Calculated properties

Calculations on La4IrGe3 [Pmm2, No. 25] with r2SCAN meta-GGA yield a volume dependence of the magnetic moment, ∂ln m/∂ln V of 0.03 and an inverse volume compressibility of 70.7 GPa.

Calculations on MnIrZn2 [I4/mmm, No. 139] with r2SCAN meta-GGA yield a volume dependence of the magnetic moment, ∂ln m/∂ln V of 0.40 and an inverse volume compressibility of 161 GPa.

With r2SCAN meta-GGA, we obtain for TaFeIrGa [F-43m, No. 216] a volume dependence of the magnetic moment, ∂ln m/∂ln V of 1.96 and an inverse volume compressibility of 223 GPa.

Calculations on MgZn2V3O8 [C2/m] with r2SCAN+U yield a volume dependence of the magnetic moment, ∂ln m/∂ln V of 0.16 and an inverse volume compressibility of 178 GPa.

With r2SCAN meta-GGA, we obtain for ScCoSb [P-62m, No. 189] a volume dependence of the magnetic moment, ∂ln m/∂ln V of 1.76 and an inverse volume compressibility of 103 GPa.

Calculations on NdMnGeH [P4/nmm] with r2SCAN meta-GGA (remark: 4f moments left out) yield a volume dependence of the magnetic moment, ∂ln m/∂ln V of 0.42 and an inverse volume compressibility of 77.0 GPa.

Calculations on CrIrGa2 [Fm-3m, No. 225] with r2SCAN meta-GGA yield a volume dependence of the magnetic moment, ∂ln m/∂ln V of 0.71 and an inverse volume compressibility of 170 GPa.

Calculations on ZrTa2Co9 [R-3m, No. 166] with r2SCAN meta-GGA yield a volume dependence of the magnetic moment, ∂ln m/∂ln V of 1.45 and an inverse volume compressibility of 180 GPa.

Calculations on ordered W0.5Mo0.5Co3 [P-6m2, No. 187] with r2SCAN meta-GGA yield a volume dependence of the magnetic moment, ∂ln m/∂ln V of 2.63 and an inverse volume compressibility of 239 GPa.

With r2SCAN meta-GGA, we obtain for ZrNi6Ga [P4/mmm] a volume dependence of the magnetic moment, ∂ln m/∂ln V of 1.81 and an inverse volume compressibility of 195 GPa.

Calculations on Mn6ZnGeN2 [P4/mmm, No. 123] with r2SCAN meta-GGA yield a volume dependence of the magnetic moment, ∂ln m/∂ln V of 0.77 and an inverse volume compressibility of 109 GPa.

With r2SCAN+rVV10, we obtain for TaV2Se6 [C2/m] a volume dependence of the magnetic moment, ∂ln m/∂ln V of 0.39 and an inverse volume compressibility of 31.9 GPa.